First-principles data

mBJ run on ordered ZnS0.75Se0.25 (space group Pm, #6), uniaxial [001] strain of +0.75% finished: hole mass (harmonic mean over directions) = 0.589 m_e